Calculated properties

Task: estimate the hybrid DFT (HSE06) result for Ga5AlN3Sb3 in Cm.
Answer: calculated band-gap energy 0.40 eV

Q: What does hybrid DFT (HSE06) give for the (100) surface of GaAl4P2As3 in I-4m2 (5.9 Å film)?
A: The calculated band-gap energy is 0.98 eV.

Task: estimate the DFT (PBEsol) result for NiAl2(100) in C2/m (19.2 Å film).
Answer: calculated band-gap energy 0.00 eV

Task: estimate the HSE12 result for HfS2Br2 in C2/m.
Answer: calculated band-gap energy 2.92 eV

Q: What does DFT (r2SCAN) give for Fe2PtPdNi2(101) in P4/mmm (10.2 Å film)?
A: The calculated band-gap energy is 0.00 eV.

Q: What does r²SCAN+SOC give for Ir7Rh3(010) in C2/m (5.7 Å film)?
A: The calculated band-gap energy is 0.00 eV.

Q: What does PBEsol+DMFT give for Nb2RuIr3 in P2/m?
A: The calculated band-gap energy is 0.00 eV.

Q: What does HSE06+D3(BJ) give for RhNi3Se8 in P-3m1?
A: The calculated band-gap energy is 0.00 eV.